First-principles data

Formula; Symmetry; Case; Functional; Remark; Result; experiment
Bi3SbSe3Te3; P1; Ti on the Bi site (site 1 of 3), 1 of 9 replaced; r2SCAN+rVV10; doubtful: it includes the strain energy of another functional's geometry; substitutional energy -1.48 eV; -
SnGe2SeTe2; P3m1; neutral Te-on-Ge antisite defect (next to 6 Te), 24-atom host supercell, chemical potentials taken from the elemental phases; r2SCAN meta-GGA; doubtful: it includes the strain energy of another functional's geometry; ΔE_f 1.45 eV; -
Ni2Ge; Pnma; (010)-oriented surface, 7.6 Å slab; DFT (PBEsol); -; "average nearest-neighbour interatomic distance 2.357 Å; z_max − z_min of the slab's atomic positions 6.028 Å; shortest nearest-neighbor distance 2.325 Å"; -
wurtzite ZnSe; P63mc; (10-10) surface, 10.3 Å film; HSEsol; -; computed energy gap 2.76 eV; bulk ZnSe (wurtzite, P63mc): band gap = 2.8 eV (0 K, direct)
ordered Li2S0.5Se0.5; R-3m; -; DFT (PBE); -; "a 4.155 Å; lattice parameter c 20.34 Å; mass per unit volume 2.273 g/cm³; average nearest-neighbour interatomic distance 2.509 Å; shortest nearest-neighbor distance 2.479 Å"; -
InGaAlN3; P3m1; neutral vacant Al site (site 2 of 2), 36-atom supercell; DFT (PBE); doubtful: the moment doesn't fit the electron count, so bands are partly filled on this k-mesh; "net spin magnetisation per cell 2.5 μ_B; maximum local spin moment 0.589 μ_B"; -
TiNbSiGe; Pmmn; -; BLYP; doubtful: it includes the strain energy of another functional's geometry; E_form -0.20 eV per atom; -
Nb3CN2; P6322; -; DFT (PBEsol); -; computed energy gap 0.00 eV; -